First-principles data

formula  space group  system  theory  remark  result
Sc₄Ge₂O  I4/mmm, tetragonal  antimony on the germanium site (Sb_{Ge}), 1 in 10  HSE06 hybrid DFT  -  mean density of states in a window of roughly ±0.4 eV centred on EF 0.607 states/eV per atom
TiZnGa  P-6m2  (11-20) surface, 4.2 Å film  HSEsol  -  mean density of states in a window of roughly ±0.2 eV centred on EF 0.938 states/eV per atom
Sr₂PbZr₃F₁₈  Immm, orthorhombic  -  r2SCAN meta-GGA  -  average distance between Pb and its 6 nearest neighbours 2.445 Å
SrMg5Se2S4  C2  -  DFT-LDA  -  calculated energy gap 2.4 eV
Pt₃Pd₂  I4/mmm, tetragonal  -  DFT (PBEsol)  -  mean density of states in a window of roughly ±0.2 eV centred on EF 1.863 states/eV per atom; modulus of rigidity (Hill average) 66.65 GPa; modulus of elasticity (Hill average) 183.9 GPa; elastic stiffness coefficient c11 368.5 GPa; elastic stiffness coefficient c12 179.9 GPa; elastic stiffness coefficient c13 222.4 GPa
MnCo  Pmma, orthorhombic  (100) surface plane, 7.8 Å film  r2SCAN meta-GGA  -  mean density of states in a window of roughly ±0.2 eV centred on EF 1.350 states/eV per atom
LaPdGeP  P4/nmm, tetragonal  (100) surface plane, 6.2 Å film  HSE12s  -  work function φ 3.7 eV
BiAlF₆  R3̄, rhombohedral  hafnium on the bismuth site (Hf_{Bi}), 1 in 4  r2SCAN meta-GGA  -  net spin magnetisation per cell 1 μ_B; maximum spin magnetic moment on a single atom 0.074 μ_B
La2Pt2SiGe3  Amm2  -  rev-vdW-DF2  -  mean density of states in a window of roughly ±0.4 eV centred on EF 0.403 states/eV per atom
BaMgAu₂Zn₂  P3̄m1, trigonal  (101̄0) surface plane, 3.9 Å film  optB88-vdW  doubtful: it includes the strain energy of another functional's geometry  surface energy 1.2 J m-2
BaRh₂Sn  P6₃/mmc, hexagonal  -  r2SCAN+SOC  -  mean density of states in a window of roughly ±0.2 eV centred on EF 0.657 states/eV per atom
Zr₄NbZn₃  P4/mmm, tetragonal  -  HSE06 hybrid DFT  -  compression modulus 109 GPa
Ti₃MoRuCo  P4mm, tetragonal  neutral titanium vacancy (V_{Ti}) (next to 4 Co, 4 Ru and 6 Ti), 24-atom cell, from the pure elements  HSE06 hybrid DFT  doubtful: it includes the strain energy of another functional's geometry  formation enthalpy 2.0 eV
HfZrTiS₆  P3m1, trigonal  nitrogen on the sulfur site (N_{S}) (site 1 of 6), 1 in 24  r2SCAN+D3(BJ)  doubtful  substitution energy E_sub 1.8 eV
LiH₃Se₂O₆  Pc, monoclinic  neutral oxygen vacancy (V_{O}) (site 3 of 6), 48-atom cell, from the pure elements  HSE06 hybrid DFT  -  formation enthalpy 2.1 eV
InGa₅Te₄S₂  Cm, monoclinic  iodine on the tellurium site (I_{Te}) (site 3 of 4), 25% I  AM05  -  calculated largest eigenvalue gap in the neighborhood of the Fermi level 0.619 eV; calculated highest occupied to lowest unoccupied eigenvalue gap 0.000 eV